crystal  symmetry  theory  remark  energy of mixing from BaW2O6 and BaMo2O6 in the P-31m structure [meV/atom]
WMoBaO<sub>6</sub>  P312, trigonal  PET-OMat-S (machine-learned potential)  doubtful: the cell and its end members may not have kept one structure  -47.13